{"compound": "KSrBr3", "space_group": "R-3", "system": "neutral Sr vacancy, 30-atom cell, from the pure elements", "method": "vdW-DF3-opt2", "remark": "doubtful: it includes the strain energy of another functional's geometry", "formation energy [eV]": 7.76}